Calculated properties

compound; system; theory; remark; result
CH₃CNHCH adsorbed on the Ru(0001) surface; -; optB88-vdW//rev-vdW-DF2; the same calculation in rev-vdW-DF2 missed its lab check; ΔEf (vs. CH₄(g), NH₃(g), H₂(g)) 2.57 eV
atomic hydrogen adsorbed on molybdenum (110) with CH₃ preadsorbed at 7.1 per nm²; 1.12 nm² cell; RPBE//rev-vdW-DF2; the same calculation in rev-vdW-DF2 missed its lab check on clean surfaces; "formation energy relative to H₂(g) -0.41 eV; change in adsorption energy relative to the clean surface (positive = weaker binding) 0.17 eV"